Computed values

[HSE06] monoclinic LaCoN3 (C2/m), neutral interstitial fluorine, 30-atom cell: calculated gap between filled and empty levels = 0.000 eV, net spin moment of the cell = 1 μB, largest spin moment on one atom = 0.659 μB